## Rh8Al (space group I4/mmm)
HSEsol results
density of states within about 0.4 eV of the Fermi energy: 1.036 states/eV per atom

## monoclinic Y$_{2}$Zn$_{5}$Si (space group #11), Cu atom occupying a Zn lattice site (3-fold site), on 1 of 20 sublattice sites
LDA results
density of states within about 0.4 eV of the Fermi energy: 0.394 states/eV per atom

## hexagonal TaAl (space group #194), neutral Ta self-interstitial, 36-atom host supercell
r2SCAN results
density of states within about 0.4 eV of the Fermi energy: 0.429 states/eV per atom

## orthorhombic ScMnFeCoC (space group #47)
HSE12 results
density of states within about 0.4 eV of the Fermi energy: 0.202 states/eV per atom
degree of spin polarisation around E$_{F}$: -29.51 %
largest local magnetic moment (spin contribution): 3.292 μ_B

## cubic Ra$_{2}$CaPtO$_{6}$ (space group #225), N atom occupying an O lattice site, on 1 of 24 sublattice sites
PBEsol results
density of states within about 0.4 eV of the Fermi energy: 0.627 states/eV per atom

## monoclinic Mg$_{2}$B (space group #12)
LDA results
density of states within about 0.4 eV of the Fermi energy: 0.314 states/eV per atom

## triclinic Sc$_{8}$CuC$_{4}$ (space group #2), Hf atom occupying a Sc lattice site (site 1 of 2), on 1 of 16 sublattice sites
PBEsol results
remark: doubtful: it relaxed to a cell whose proportions differ from the given one's by over 8%
density of states within about 0.4 eV of the Fermi energy: 0.804 states/eV per atom

## Sc5Au4In (space group P4/mmm), neutral Sc vacancy (site 1 of 3), 40-atom cell
r2SCAN results
density of states within about 0.4 eV of the Fermi energy: 0.725 states/eV per atom

## BaRhIrSn2 (space group P4/nmm), neutral Ir-on-Rh antisite, 30-atom cell
HSE06 results
density of states within about 0.4 eV of the Fermi energy: 0.519 states/eV per atom

## hexagonal Ti$_{4}$InBiN$_{2}$ (space group #187), B atom occupying a N lattice site, on 1 of 8 sublattice sites
HISS results
density of states within about 0.4 eV of the Fermi energy: 0.449 states/eV per atom

## monoclinic Y$_{6}$AuAg$_{5}$ (space group #10), Hg atom occupying an Au lattice site, on 1 of 4 sublattice sites
r2SCAN+rVV10 results
density of states within about 0.4 eV of the Fermi energy: 0.643 states/eV per atom

## trigonal Ti$_{2}$SiMoC$_{4}$ (space group #156), Ga atom occupying a Si lattice site (site 1 of 2), on 1 of 6 sublattice sites
vdW-DF2 results
density of states within about 0.4 eV of the Fermi energy: 0.404 states/eV per atom

## tetragonal VNi$_{2}$Si$_{3}$ (space group #115), Ti atom occupying a vanadium lattice site, on 1 of 4 sublattice sites
HSE06 results
density of states within about 0.4 eV of the Fermi energy: 0.374 states/eV per atom

## tistarite (dititanium trioxide), Li atom occupying a Ti lattice site, on 1 of 16 sublattice sites
BEEF-vdW results
density of states within about 0.4 eV of the Fermi energy: 0.536 states/eV per atom

## Ti2Pt2NiCuAl2 (space group P-4m2), Ga substituting for Cu, 1 in 4
BEEF-vdW results
density of states within about 0.4 eV of the Fermi energy: 0.601 states/eV per atom

## monoclinic PdCo$_{7}$Si$_{2}$Ge$_{2}$ (space group #6), neutral Ge vacancy (site 2 of 2), 24-atom host supercell
PBEsol results
density of states within about 0.4 eV of the Fermi energy: 1.093 states/eV per atom
degree of spin polarisation around E$_{F}$: -30.92 %
total spin magnetic moment of the cell: 8.685 μ_B
largest local magnetic moment (spin contribution): 0.928 μ_B